1. hydroxylated monoclinic HfO2(-111) with terminal and bridging OH densities of 2.3 and 2.3 nm⁻² respectively, band of the antisymmetric Hf-O stretch of O bonded to C and two Hf (mixed with the skeletal bend at Hf bonded to seven O; one mode per cell) at the reacting site after the step O-H* + Hf(OMe)4 → O-Hf(OMe)3* + MeOH, A_cell = 1.3 nm²: DFT-PBEsol (remark: the product may have lower forms) mean bond length ⟨r⟩ of the stretching bonds 2.061 angstrom
2. amorphous In-Ga-Zn-O (In:Ga:Zn = 3:1:2), O vacancy holding one H (charge 0; as H on metal; the missing O was bonded to 3 In and 1 Ga; nearest metals Zn at 1.7 Å, Ga at 1.8 Å, In at 2.5 Å, Zn at 2.9 Å and Zn at 3.5 Å): HSE06 on r2SCAN geometries (remark: not checked against measurements; a learned potential made the glass; this form is never the stable one in HSE06) rms width of the whole ESR spectrum from In, Ga and H hyperfine coupling 66.9 mT, residual In, Ga and H hyperfine-induced ESR width without the dominant nucleus (SD of the full spectrum about its centre) 17.8 mT, fractional spin participation ratio in a supercell of approximately 170 atoms 0.041